Calculated properties

compound  system  method  remark  solute segregation energy E_segr from the film's mid-thickness (negative for favourable segregation) [eV per Al]
antipolar o-HfO₂ (001) film (Pbca, freestanding, 6 cation layers thick)  (hkl) on the 10.0 × 5.2 × 5.0 Å cell, no adsorbates, 1 Al replacing Hf plus 1 H interstitial per 52 Å² in-plane cell, dopants in the outermost cation plane  one-shot HSE06 on r²SCAN+rVV10 orbitals and geometries  the same calculation in r2SCAN+rVV10 missed its lab check  -2.084
isolated slab with 6 metal-atom layers built from bulk P21/c ZrO₂ in the (1̄11) orientation  2 H₂O on each face, 2 Al_Zr + 1 V_O per 44 Å² cell, dopants in the surface cation layer  r²SCAN+rVV10  this method missed its lab check; includes a lasting rearrangement of the host  -1.099